At the r2SCAN on r2SCAN+rVV10 geometries level, intact adsorbed WOCl4 on clean Rh(111) surface (adsorbate coverage of 1.01 per nm²) (remark: partly dissociated, with a bond stretched by over 18%; at best metastable, as a reacted form is lower) shows a work function after adsorption of 5.48 eV. According to r2SCAN on r2SCAN+rVV10 geometries, intact adsorbed AlHMe2 on clean TiN(100) surface (adsorbate coverage of 0.86 per nm²) has a work function after adsorption of 2.95 eV.